Computed values

crystal	case	method	remark	smallest-magnitude principal component of A(⁸⁹Y) [MHz]	intermediate-magnitude principal value of the ⁸⁹Y hyperfine tensor [MHz]	largest-magnitude principal component of A(⁸⁹Y) [MHz]
cubic Y2O3	N_O-N_O associate, charge +3, spin 1/2, about C1 symmetry, nucleus: Y with 5 O at 2.13 to 2.29 Å and 1 N at 2.58 Å, 2.58 Å from the atom with the most spin	HSE	the isotropic part lacks core polarization	-7.72	-7.78	-12.4